crystal & space group & functional & formation energy per atom [eV/atom] \\
\hline
monoclinic Bi2ScO4F & C2/m, monoclinic & RPA@r2SCAN & -2.26 \\
monoclinic MgSbS2I & C2/m, monoclinic & PET-OMat-S (machine-learned potential) & -0.77 \\
rhombohedral K4BeBi2 & R-3m, rhombohedral & PET-OMat-S (machine-learned potential) & -0.25 \\
rhombohedral Ca2BiCl & R-3m, rhombohedral & HSE06 & -1.47 \\
La6As2SbBi2P & C2/m & MACE-MPA-0 (machine-learned potential) & -1.33 \\
hexagonal Si3N & P6_322, hexagonal & TM & 0.58 \\
Ba2TaNbO6 & Fm-3m & r2SCAN & -3.18 \\
tetragonal V4GaGe & P4/mmm, tetragonal & HSE06 & -0.35 \\
trigonal BaTlO6I & P312, trigonal & HSE06 & -1.07 \\
tetragonal CaZrCo2 & P4/mmm, tetragonal & MACE-MPA-0 (machine-learned potential) & -0.03 \\
triclinic CuHg2GaTe2SeS & P1, triclinic & r2SCAN & -0.33 \\
orthorhombic InAlO3 & Pmn2_1, orthorhombic & PBEsol & -2.05 \\